Simulation summary

cubic Sr2Ru2O7 (#227) by r2SCAN => calculated Eg 0.00 eV
tetragonal Na2HgSe2 (#139) by r2SCAN => calculated Eg 1.46 eV
rhombohedral RbBiSe2 (#166) by HSE06 => calculated Eg 1.71 eV
SbB3O6 (C2) by r2SCAN => calculated Eg 4.46 eV
monoclinic RbCO2F (#14) by r2SCAN => calculated Eg 6.05 eV
monoclinic ordered Hf0.5Zr0.5O2 (#14) by HSE06 => calculated Eg 5.37 eV
rutile SnO2 (P42/mnm) by HSE06 => calculated Eg 2.82 eV [measured: band gap = 3.5 eV (approximate)]
trigonal Pb2Bi2Po2S3 (#164) by r2SCAN+rVV10 => calculated Eg 0.47 eV
Si2N3H (Cmc21) by DD-RSH-CAM => calculated Eg 7.92 eV
orthorhombic NaScTiO4 (#26) by r2SCAN => calculated Eg 3.05 eV
orthorhombic GaAsSe3 (#36) by G0W0 with spin-orbit coupling => calculated Eg 0.78 eV
tetragonal Zr3Pd4Sb4 (#121) by r2SCANh => calculated Eg 1.13 eV